PdTa2Si2 in Immm, at the lattice parameters of Zr2PdSi2 by r2SCAN => mean distance to the nearest neighbour 2.550 Å, mean distance from the Ta site to its 15 nearest neighbours 3.097 Å
GaAl3PAs3 in Amm2, +3% biaxial strain in the (001) plane, other dimensions held by r2SCAN => mean distance to the nearest neighbour 2.462 Å, shortest distance from As to its first shell of neighbours 2.483 Å, longest distance from As to its first shell of neighbours 2.516 Å
ReWS3Te in P3m1, +1.12% [0001]/[1-100] shear strain by r2SCAN+D3(BJ) => mean distance to the nearest neighbour 2.452 Å, shortest distance from S to its first shell of neighbours 2.346 Å, longest distance from S to its first shell of neighbours 2.412 Å
Bi2SrBaO2Te3 in Cm, at the lattice parameters of BaSrBi2O2Se3 by HSE06 => mean distance to the nearest neighbour 2.482 Å, mean distance from the Te site to its first shell of neighbours 3.216 Å